At the PET-MAD-S 1.6+D3(BJ) (machine-learned potential) level, Bi2STeF2 (space group P3m1) shows a formation energy per atom of -1.3 eV atom⁻¹.
At the AM05 level, Fe2RuCd3 (space group P4/mmm) (remark: doubtful: it includes the strain energy of another functional's geometry) shows a formation energy per atom of 0.5 eV atom⁻¹.
According to optB88-vdW, SnSiS4 (space group I-4) (remark: doubtful: it relaxed to a cell whose proportions differ from the given one's by over 8%) has a formation energy per atom of -0.7 eV atom⁻¹.
At the DFT-PBEsol level, Ba2RuZnO6 (space group Fm-3m) (remark: not the ground state) shows a formation energy per atom of -1.9 eV atom⁻¹.
According to r²SCAN+D3(BJ), AgNaSn2I6 (space group R3) (remark: doubtful: it includes the strain energy of another functional's geometry) has a formation energy per atom of -0.8 eV atom⁻¹.
According to DFT-HSE06, HgInF5 (space group Cmcm) has a formation energy per atom of -2.1 eV atom⁻¹.
According to DFT (LDA), Ti4S5 (space group I4/m) has a formation energy per atom of -1.7 eV atom⁻¹.
According to DFT (LDA), Li3H3ICl2Br3 (space group Cm) has a formation energy per atom of -1.4 eV atom⁻¹.
At the BEEF-vdW level, Hf2V2C3N (space group Pmmm) shows a formation energy per atom of -0.8 eV atom⁻¹.
According to TM, AlSiP (space group R3m) (remark: doubtful: it includes the strain energy of another functional's geometry) has a formation energy per atom of -0.3 eV atom⁻¹.
According to r²SCAN-L, Nb4C3 (space group C2/m) has a formation energy per atom of -0.6 eV atom⁻¹.
At the DFT-HSE06 level, TiGe (space group P63/mmc) shows a formation energy per atom of -0.5 eV atom⁻¹.
As measured, PbSiO3 (alamosite, P2/c) has a formation enthalpy of -273.83 kcal/mol. At the DFT-r2SCAN level, PbSiO3 (space group Pm-3m) shows a formation energy per atom of -2.0 eV atom⁻¹.
At the optB88-vdW level, ZrSn5O3 (space group P31m) (remark: doubtful: it includes the strain energy of another functional's geometry) shows a formation energy per atom of -1.1 eV atom⁻¹.
According to DFT (LDA), Na2YCuI5Br (space group P1) (remark: doubtful: it includes the strain energy of another functional's geometry) has a formation energy per atom of -1.4 eV atom⁻¹.
According to DFT (LDA), Na2RuO2Cl4 (space group I4/mmm) has a formation energy per atom of -1.3 eV atom⁻¹.
At the PET-OMAD-S (machine-learned potential) level, Ca2GeAl (space group Cmcm) shows a formation energy per atom of -0.5 eV atom⁻¹.
At the r²SCAN+rVV10 level, Sn2PtSe3S3 (space group P1) shows a formation energy per atom of -0.5 eV atom⁻¹.
At the RPA@r²SCAN level, NaLiZnS2 (space group P3m1) shows a formation energy per atom of -1.4 eV atom⁻¹.
According to DFT (LDA), GaBr2I (space group P-1) has a formation energy per atom of -1.0 eV atom⁻¹.
According to DFT-HSE06, Ti2IrAl3 (space group R-3m) has a formation energy per atom of -0.7 eV atom⁻¹.
At the BLYP level, YPt2NiB (space group P4/mmm) shows a formation energy per atom of -0.7 eV atom⁻¹.
According to DFT-r2SCAN, Sr2La4Pd3Pt3 (space group I4/mmm) has a formation energy per atom of -0.9 eV atom⁻¹.
According to DFT-PBEsol, SrAl2SnO6 (space group R3) has a formation energy per atom of -2.6 eV atom⁻¹.
At the DFT-PBEsol level, CuIn4 (space group Pm-3m) shows a formation energy per atom of 0.2 eV atom⁻¹.
At the AM05 level, RbCsO6 (space group Cmmm) shows a formation energy per atom of -0.8 eV atom⁻¹.
According to PET-OMAD-S (machine-learned potential), Si6CSn5 (space group C2) has a formation energy per atom of 0.2 eV atom⁻¹.
At the DFT-PBEsol level, Ti2AlC (space group R-3m) shows a formation energy per atom of -0.7 eV atom⁻¹.
According to OFR2, Ca2AuAg (space group P4/mmm) has a formation energy per atom of -0.5 eV atom⁻¹.
At the SCAN level, PbCdSe2 (space group R3m) (remark: doubtful: it includes the strain energy of another functional's geometry) shows a formation energy per atom of -0.5 eV atom⁻¹.
According to revTPSS, CuIn2SnBi (space group P3m1) (remark: doubtful: it includes the strain energy of another functional's geometry) has a formation energy per atom of 0.1 eV atom⁻¹.
At the DFT-r2SCAN level, Al2Ga2N2AsSb (space group Pmm2) shows a formation energy per atom of -0.4 eV atom⁻¹.